DFT results

ZrW3Si2 in #42 by SCAN (remark: doubtful: it includes the strain energy of another functional's geometry) -> formation energy -0.2 eV/atom
Pb5Ge4Si7 in Pm by DFT-r2SCAN -> formation energy 0.3 eV/atom
Fe5Al4Ge in #123 by DFT-PBEsol -> formation energy -0.3 eV/atom
VMnCo4Ga2 in R3m, R3m order with 75% unlike pairs by DFT-PBEsol -> formation energy -0.3 eV/atom
W2NbGe2 in #127 by MS1 (remark: doubtful: it includes the strain energy of another functional's geometry) -> formation energy 0.1 eV/atom
PbTa6C3Ge4 in #160 by PET-MAD-S 1.6 (machine-learned potential) -> formation energy 0.5 eV/atom
Ni5In2 in #66 by DFT-HSE06 (remark: doubtful: it includes the strain energy of another functional's geometry) -> formation energy 0.0 eV/atom
In2ZnSnSe4 in #121 by MS-PBEl -> formation energy -0.3 eV/atom
Ca2TiO4 in #139 by RPA@r2SCAN -> formation energy -3.3 eV/atom
TiMo2NiSi4 in #6 by SevenNet-l3i5 (machine-learned potential) -> formation energy -0.4 eV/atom
ordered CsTa0.25Nb0.75N2 in #81 by MACE-MPA-0 (machine-learned potential) -> formation energy -0.9 eV/atom
gallium(II) sulfide (GaS) in #194, hexagonal wurtzite as starting point by DFT-r2SCAN -> formation energy -0.4 eV/atom; vs measured: GaS (hexagonal, P63/mmc): formation enthalpy = -209.2 kJ/mol (298 K)
Y4IrSe3 in Cmmm by DFT-PBEsol -> formation energy -1.6 eV/atom
ZrSe2O6 in #164 by SevenNet-l3i5+D3(BJ) (machine-learned potential) -> formation energy -1.6 eV/atom; vs measured: ZrSe2O6 (phase not stated): formation enthalpy = -1609.5 kJ/mol, or -1.8535 eV/atom (298.15 K, HF solution calorimetry)
Hf4PdPtNi2Si4 in #6 by TPSS (remark: doubtful: it includes the strain energy of another functional's geometry) -> formation energy -0.8 eV/atom
ordered Cd0.25Zn0.75S0.75Se0.25 in #38 by DFT-PBEsol -> formation energy -0.7 eV/atom
Nb6AgHg3 in #38 by DFT-HSE06 -> formation energy 0.1 eV/atom
CoNi5S8 in #216 by DFT-PBEsol -> formation energy -0.5 eV/atom
TaAgCu in #129 by vdW-DF3-opt2 (remark: doubtful: it includes the strain energy of another functional's geometry) -> formation energy 0.1 eV/atom
NbWPtCu in #25 by PET-OMat-S (machine-learned potential) -> formation energy -0.1 eV/atom
zirconium monotelluride (ZrTe) in #186 by DFT-PBEsol -> formation energy -0.4 eV/atom
ZnAl2GeN4 in #121 by PET-MAD-S 1.6 (machine-learned potential) -> formation energy -1.0 eV/atom
Li2HgSiS2Se2 in #42 by DFT-HSE06 -> formation energy -0.9 eV/atom
La6C2BiSb in #225 by AM05 -> formation energy -0.5 eV/atom